amorphous SiO2, reaction Si-O + CH3OH → Si-OCH3 + H-O of one molecule with one Si-O bond, at one 1.63 Å bond picked as typical, with the attacked Si bonded to 4 O, and the leaving O to 2 Si at an angle of 126° to the bond
functional: r2SCAN+rVV10
remark: this method missed its lab check on reaction energies; a learned potential made the glass
ΔG_rxn (25 °C, each gas at 1 bar): 1.34 eV
ΔG_rxn (400 °C, each gas at 1 bar): 2.07 eV
ΔG_rxn (900 °C, each gas at 1 bar): 3.00 eV